Computed values

| Formula | Symmetry | System | Functional | Remark | Result |
|---|---|---|---|---|---|
| K2PtTe2 | #12 | - | HISS | - | computed largest energy gap near the Fermi level 1.702 eV; computed energy of the lowest unoccupied state relative to the highest occupied state 1.702 eV |
| CdZn3S4 | R3m | (11-20) surface, 7.7 Å film | HISS | - | ionization potential (IP) 7.15 eV |
| AlCuNb | #107 | neutral Nb monovacancy, simulation box of 27 atoms | DFT-r2SCAN | - | mean radial displacement of the defect's first coordination shell (positive outward) -0.012 Å; maximum atomic displacement in the host lattice 0.096 Å |
| 1T-PtSe2 | P-3m1 | Al substituting for Pt, 1 in 9 | DFT-HSE06 | - | DOS near EF (about ±0.4 eV) 0.124 states/eV per atom |
| AuV6 | #148 | (10-10) slab, 9.7-Å-thick slab | DFT-HSE06 | - | computed band gap 0.00 eV |
| AlNb6W | #200 | substitutional Cd impurity at the Al site, sublattice concentration 1/4 | DFT (LDA) | - | DOS near EF (about ±0.4 eV) 0.872 states/eV per atom |
| Al6NAsSb4 | C2 | Bi substituting for Sb (site 1 of 4), 1 in 16 | r²SCAN+SOC | doubtful: it includes the strain energy of another functional's geometry | energy of substitution 0.80 eV |
| Ag2Au8Sc | #12 | (100) slab, 14.3-Å-thick slab | PET-MAD-S 1.6 (machine-learned potential) | - | surface energy σ 1.02 J/m^2 |
| AlC2GeMo4 | #187 | substitutional Pb impurity at the Ge site, sublattice concentration 1/4 | PET-MAD-S 1.6 (machine-learned potential) | - | energy of substitution 1.35 eV |
| Au2Sn2Sr | #11 | (010) slab, 9.2-Å-thick slab | HSEsol | doubtful: it includes the strain energy of another functional's geometry | surface energy σ 0.77 J/m^2 |
| mitrofanovite Pt3Te4 | R-3m | Re substituting for Pt (next to 3 Pt and 3 Te), 1 in 12 | PET-MAD-S 1.6 (machine-learned potential) | - | energy of substitution 2.50 eV |
| CsKSe | #129 | - | PET-OMat-S (machine-learned potential) | - | C44 5.05 GPa; ν (Hill average) 0.314; vL (polycrystal) 2.542 km/s; polycrystalline transverse sound velocity 1.325 km/s; Debye temperature ΘD from the average sound velocity 127.5 K |
| alpha-gallium nitride | - | substitutional Na impurity at the Ga site, sublattice concentration 1/18 | DFT-PBEsol | - | total spin magnetic moment of the cell 1.999 μ_B; maximum site-projected spin moment 0.247 μ_B |
| Ag2AlCo3 | #12 | (100) slab, 12.2-Å-thick slab | PBEsol+DMFT | - | long-time d-shell moment in the paramagnet (maximum over sites) 1.417 μ_B; largest instantaneous d-shell moment m_inst 1.770 μ_B; mass enhancement m*/m 3.266 |
| NbMoRuC | P-6m2 | - | DFT-PBEsol | - | C33 495.4 GPa; C44 86.28 GPa; ν (Hill average) 0.311; vL (polycrystal) 6.752 km/s; polycrystalline transverse sound velocity 3.537 km/s; Debye temperature ΘD from the average sound velocity 500.1 K |
| LaNbO8Zr2 | #82 | neutral Li interstitial defect, 24-atom cell, chemical potentials of the pure elements | DFT-PBEsol | - | defect formation energy 0.33 eV |
| As2BaCu6 | #123 | substitutional Ge impurity at the As site, sublattice concentration 1/8 | DFT-r2SCAN | - | DOS near EF (about ±0.4 eV) 0.295 states/eV per atom |
| Ag2FeGeSe4 | Pmn21 | neutral Ge interstitial, 32-atom cell | DFT-HSE06 | - | computed largest energy gap near the Fermi level 0.238 eV; computed energy of the lowest unoccupied state relative to the highest occupied state 0.000 eV |
| As3B4In4P2Sb3 | #42 | - | DFT-PBEsol | - | DOS near EF (about ±0.4 eV) 0.108 states/eV per atom; energy of mixing ΔE_mix (reference states: In2B2PSb3 and In2B2PAs3, both in space group P-4m2) -3.929 meV per atom |
| IrNa2O4 | #12 | (001) slab, 5.2-Å-thick slab | vdW-DF-cx | - | DOS near EF (about ±0.2 eV) 0.652 states/eV per atom; near-EF spin polarization 95.76 %; maximum site-projected spin moment 0.440 μ_B |
| BrCoTe | #12 | - | rVV10 | - | mean atomic volume 23.7 Å^3/atom |
| AcN4PZn2 | #121 | neutral Zn monovacancy, simulation box of 32 atoms | DFT-r2SCAN | - | mean radial displacement of the defect's first coordination shell (positive outward) 0.190 Å; maximum atomic displacement in the host lattice 0.233 Å |
| GaIrY2 | #123 | neutral N interstitial defect, simulation box of 32 atoms | DFT-PBEsol | - | DOS near EF (about ±0.4 eV) 0.486 states/eV per atom |
| RuTaTi4 | #12 | (010) slab, 8.9-Å-thick slab | DFT-r2SCAN | - | DOS near EF (about ±0.2 eV) 1.192 states/eV per atom |